DFT results

GGA-PBEsol predicts that Ti6CoCuRh4 (space group I4/mmm) (remark: doubtful) has a net spin moment of 0.08 Bohr magnetons per atom.